Simulation summary

ionizing collision of an electron with a free GeHF₂Cl molecule producing GeHFCl + F⁺ + 2e by B2GP-PLYP-D3(BJ)//ωB97X-D3(BJ) (remark: not checked against measurements) → thermochemical threshold energy at 0 K 22.75 eV
fragmentation of a free Ni(NH₂) molecule into Ni⁺ + NH₂⁻ by inelastic electron scattering by r²SCAN-D4//ωB97X-D3(BJ) (remark: not checked against measurements; the double hybrid and the other functionals disagree) → thermochemical threshold energy at 0 K 10.55 eV
gas-phase dissociative ionization e⁻ + SiMe3(NCO) → SiMe3 + NCO⁺ + 2 e⁻ by PBE0-D3(BJ)//ωB97X-D3(BJ) (remark: not checked against measurements) → thermochemical threshold energy at 0 K 16.96 eV
gas-phase dissociative electron attachment e⁻ + HfH(vinyl)3 → HfH(vinyl)2 + C2H3⁻ by ωB97M-V//ωB97X-D3(BJ) (remark: not checked against measurements) → thermochemical threshold energy at 0 K 3.08 eV
electron-induced dipolar dissociation of gaseous GeOI₂ into I⁻ and rearranged GeOI⁺ by PBE0-D3(BJ)//ωB97X-D3(BJ) (remark: not checked against measurements) → thermochemical threshold energy at 0 K 7.37 eV
F atom elimination from GeF₂ upon gas-phase electron capture to leave the GeF⁻ anion by PBE0-D3(BJ)//ωB97X-D3(BJ) (remark: not checked against measurements) → thermochemical threshold energy at 0 K 4.46 eV
HfCl₂(OSiH₃)⁺ formation from gas-phase HfCl₃(OSiH₃) (e⁻ + HfCl₃(OSiH₃) → HfCl₂(OSiH₃)⁺ + Cl + 2e⁻) by ωB97M-V//ωB97X-D3(BJ) (remark: not checked against measurements) → thermochemical threshold energy at 0 K 12.56 eV
gas-phase dissociative ionization e⁻ + BMeCl2 → BCl2 + CH3⁺ + 2 e⁻ by r²SCAN-D4//ωB97X-D3(BJ) (remark: not checked against measurements) → thermochemical threshold energy at 0 K 14.32 eV
gas-phase dissociative electron attachment e⁻ + Zn(OH)(Me-amd) → Zn(OH)⁻ + Me-amd, Me-amd: N,N'-dimethylacetamidinato by r²SCAN-D4//ωB97X-D3(BJ) (remark: not checked against measurements) → thermochemical threshold energy at 0 K 1.96 eV
reaction GeCl₄(NH₃)(g) + e⁻ → GeCl₃(NH₃)⁺(g) + Cl⁻(g) + e⁻ by ωB97M-V//ωB97X-D3(BJ) (remark: not checked against measurements) → thermochemical threshold energy at 0 K 6.26 eV
reaction FeBr₂(CO)(g) + e⁻ → FeBr₂⁻(g) + CO(g) by CCSD(T)//ωB97X-D3(BJ) (remark: not checked against measurements) → thermochemical threshold energy at 0 K -1.55 eV
gas-phase dissociative electron attachment e⁻ + Si(iPr)Cl2 → Si(iPr)Cl + Cl⁻ by ωB97M-V//ωB97X-D3(BJ) (remark: not checked against measurements) → thermochemical threshold energy at 0 K -0.27 eV